compound, space group, case, functional, remark, specific surface energy [J/m^2]
intermetallic PaSn₄ (1 0 1), "I4/m, #87", -, DFT (PBEsol), -, 0.85
fcc Fe₂₃B₆ (1 1 0), -, -, r2SCAN meta-GGA, -, 2.57
yttrium aluminum silicide (Y₃AlSi₅), "I4₁md, #109", (1 1 0) surface plane, DFT (PBEsol), -, 0.87
Cs₂GeCl₃F (0 1 1), "Pnma, #62", -, r2SCAN meta-GGA, -, 0.14
Ni3MnO4, Cmmm, (010) surface, r²SCAN+U, -, 1.02
(BF3)(SOClF)(CF4)2, P1, (1-10) surface, r²SCAN+D4, -, 0.07
Ti2Nb2O9, Pmmn, (010) surface, r2SCAN meta-GGA, -, 0.72
PtSbAs (2 1 0), "P2₁3, #198", -, r²SCAN+rVV10, may be polar, 1.55
thulium lead germanide (Tm₅Pb₃Ge), "C2/m, #12", (0 0 1) surface plane, r2SCAN meta-GGA, -, 1.12
Ni8Pt, I4/mmm, (301) surface, r2SCAN meta-GGA, -, 1.99
Rh₃SbS₆ (101̄7), "R3, #146", -, r2SCAN meta-GGA, -, 0.60
intermetallic PtAg (101̄0), "P6̄m2, #187", -, r2SCAN meta-GGA, -, 1.34
Cu₅S₂Cl₃ (1 0 1), "C2, #5", -, r2SCAN meta-GGA, -, 0.22
γ′-tetrairon mononitride (1 1 0), "Pm3̄m, #221", -, r2SCAN meta-GGA, -, 2.13
Nb₃Al₇Ga₄MgO₂₄ (0 1 0), "Cm, #8", -, r2SCAN meta-GGA, -, 1.72
cobalt nickel copper boride (Co₆NiCuB₄), "Pm, #6", (3 0 1) surface plane, r2SCAN meta-GGA, -, 2.74
Cd3Te2S, P3m1, (11-20) surface, r²SCAN+rVV10, -, 0.35
MnTe, Pm-3m, (001) surface, r2SCAN meta-GGA, perhaps lowered by a distortion, 0.36
C12H10, P21/c, (100) surface, r²SCAN+rVV10, -, 0.14
RbSbS₂ (2 2 1̄), "C2/c, #15", -, r²SCAN+rVV10, -, 0.28
lutetium magnesium oxide (Lu₂MgO₄), "Fd3̄m, #227", (1 0 0) surface plane, r2SCAN meta-GGA, may be polar, 1.70
intermetallic Na₇SrMgPd (1 0 3), "P4mm, #99", -, r2SCAN meta-GGA, -, 0.31
La₂Si₂As₂P₃H (1 0 2), "P2₁, #4", -, r2SCAN meta-GGA, -, 0.62
lanthanum bismuth oxide (La₂BiO₂), "Cmce, #64", (3 1 2) surface plane, r²SCAN+rVV10, -, 0.87
TiSiTe (0 0 1), "P4/nmm, #129", -, r²SCAN+rVV10, -, 0.24
hafnium aluminum boride (Hf₃AlB₈), "P6/mmm, #191", (0001) surface plane, r2SCAN meta-GGA, -, 1.36
TiOsIrAl, F-43m, (111) surface, r2SCAN meta-GGA, may be polar, 3.45
Hf3CoIr2Bi3, Imm2, "(100) surface, no spin", r2SCAN meta-GGA, -, 1.53
lithium ruthenium nitride (LiRu₇N), "Amm2, #38", (0 1 0) surface plane, r2SCAN meta-GGA, -, 0.99
lanthanum nickel silicide (La₃Ni₃Si₇), "Amm2, #38", "(1 0 8) surface plane, without spin polarization", r2SCAN meta-GGA, -, 1.36
strontium palladium oxide (SrPdO₃), "Pnma, #62", (1 2 1) surface plane, r²SCAN+rVV10, -, 1.53
intermetallic Li₂MgAg (2 1 0), "Fm3̄m, #225", -, r2SCAN meta-GGA, -, 0.73